{"formula": "FeAlPb", "sg": "I4mm, tetragonal", "xc": "DFT (r2SCAN)", "remark": "doubtful: two programs disagree under PBEsol", "polycrystalline longitudinal sound velocity [km/s]": 3.000, "transverse wave speed c_T in a polycrystalline solid [km/s]": 1.305, "θ_D from elastic constants [K]": 164.3}
{"formula": "TiNiCo2", "sg": "P4/mmm, tetragonal", "xc": "DFT (r2SCAN)", "remark": "doubtful", "polycrystalline longitudinal sound velocity [km/s]": 6.281, "transverse wave speed c_T in a polycrystalline solid [km/s]": 3.475, "θ_D from elastic constants [K]": 509.6}
{"formula": "In4AsSb3", "sg": "Pc, monoclinic", "xc": "PET-OMat-S (machine-learned potential)", "polycrystalline longitudinal sound velocity [km/s]": 3.401, "transverse wave speed c_T in a polycrystalline solid [km/s]": 1.847, "θ_D from elastic constants [K]": 188.0}
{"formula": "Fr4CuBr3", "sg": "Cmmm, orthorhombic", "xc": "DFT (PBEsol)", "polycrystalline longitudinal sound velocity [km/s]": 1.850, "transverse wave speed c_T in a polycrystalline solid [km/s]": 0.985, "θ_D from elastic constants [K]": 89.61}
{"formula": "Ga2AlAs3", "sg": "C222, orthorhombic", "xc": "GAM", "polycrystalline longitudinal sound velocity [km/s]": 4.982, "transverse wave speed c_T in a polycrystalline solid [km/s]": 3.033, "θ_D from elastic constants [K]": 343.4}
{"formula": "ZrS", "sg": "P63/mmc", "xc": "GFN1-xTB (tight binding)", "remark": "doubtful: it relaxed to a cell whose proportions differ from the given one's by over 8%", "polycrystalline longitudinal sound velocity [km/s]": 3.804, "transverse wave speed c_T in a polycrystalline solid [km/s]": 1.769, "θ_D from elastic constants [K]": 217.7}
{"formula": "IrAl2", "sg": "Fm-3m", "xc": "MACE-MPA-0 (machine-learned potential)", "polycrystalline longitudinal sound velocity [km/s]": 4.964, "transverse wave speed c_T in a polycrystalline solid [km/s]": 2.348, "θ_D from elastic constants [K]": 305.8}
{"formula": "La3RuSn", "sg": "Pm-3m, cubic", "xc": "PET-OMAD-S (machine-learned potential)", "polycrystalline longitudinal sound velocity [km/s]": 3.292, "transverse wave speed c_T in a polycrystalline solid [km/s]": 1.501, "θ_D from elastic constants [K]": 159.6}
{"formula": "GaAlBP3", "sg": "Cm, monoclinic", "xc": "DFT (r2SCAN)", "polycrystalline longitudinal sound velocity [km/s]": 7.934, "transverse wave speed c_T in a polycrystalline solid [km/s]": 4.749, "θ_D from elastic constants [K]": 606.0}
{"formula": "MgTaRuIr", "sg": "F-43m", "xc": "DFT (r2SCAN)", "polycrystalline longitudinal sound velocity [km/s]": 5.476, "transverse wave speed c_T in a polycrystalline solid [km/s]": 3.103, "θ_D from elastic constants [K]": 414.9}
{"formula": "tantalum phosphide (TaP)", "sg": "P-6m2, hexagonal", "xc": "DFT (PBEsol)", "polycrystalline longitudinal sound velocity [km/s]": 5.892, "transverse wave speed c_T in a polycrystalline solid [km/s]": 3.427, "θ_D from elastic constants [K]": 454.1}
{"formula": "Ir7Sn", "sg": "Fm-3m, cubic", "xc": "PET-OMAD-S (machine-learned potential)", "polycrystalline longitudinal sound velocity [km/s]": 5.105, "transverse wave speed c_T in a polycrystalline solid [km/s]": 2.974, "θ_D from elastic constants [K]": 401.7}